Calculated properties

delafossite ScCuO2 (space group R-3m) (P = 1.5 GPa) was studied in r2SCAN meta-GGA (remark: doubtful), where its reciprocal of the direction-averaged inverse hole effective mass equals 0.978 m0. Within DFT (PBE), tetragonal SrNbRu2Si2 (space group P4mm) is found to have a volume per atom of 20.1 Å3/atom. hexagonal silicon carbide (space group P-6m2) (-1% strain applied along the [1-100] axis) was studied in LAK, where its me* equals 0.46 m0. In the lab, unstrained SiC (phase not stated) shows an electron mass of 0.6 m_e (mean value). AgInSTe (space group I212121) (-1.5% uniaxial strain along [010]) was studied in PET-MAD-S 1.6 (machine-learned potential), where its strain-induced change in total energy equals 0.498 meV atom⁻¹ and its uniaxial normal stress (compression negative) equals -0.364 GPa. orthorhombic Sc2YInN4 (space group Pmm2) was studied in DFT (PBEsol), where its computed direct gap Eg,dir equals 0.656 eV. Within HSEsol, cubic manganese(II) telluride (space group Fm-3m) (remark: not the ground state) is found to have a net magnetic moment μ of 2.46 Bohr magnetons per atom. Within r2SCAN meta-GGA, cubic PbRuO3 (space group Pm-3m) is found to have a density of states at the Fermi level of 0.262 states/eV per atom, a spin polarization near the Fermi level of -54.93 %, an isotropic shear modulus μ (Hill approximation) of 84.35 GPa, a polycrystalline Young's modulus (Hill) of 220.0 GPa, a stiffness matrix element C11 of 340.8 GPa and a stiffness matrix element C12 of 110.0 GPa. Within DFT (PBEsol), Co2AgCu (space group R3m) is found to have a net magnetic moment μ of 0.81 Bohr magnetons per atom. rhombohedral Hf2NbN2 (space group R3m) was studied in RPBE (remark: doubtful: the average over energy may be far from the value at the Fermi level itself, and can even change the other way), where its DOS near EF (about ±0.2 eV) equals 0.373 states/eV per atom. Within EAM (force field), hexagonal NiPt (space group P-6m2) is found to have a volume per atom of 12.5 Å3/atom. orthorhombic W2Co2CuAl3 (space group Pmmm) (-1.5% isotropic strain within the (100) plane) was studied in DFT (PBE), where its distance from tungsten to the furthest atom in its first coordination sphere equals 2.709 Å and its strain along the (100) plane normal equals 2.104 %. A 2D sheet of SnPtSe2S2 (+1.5% in-plane biaxial strain) was studied in MACE-MPA-0+D3(BJ) (machine-learned potential), where its minimum optical phonon frequency ω_min at the Γ point (imaginary modes negative) equals 82.65 cm^-1.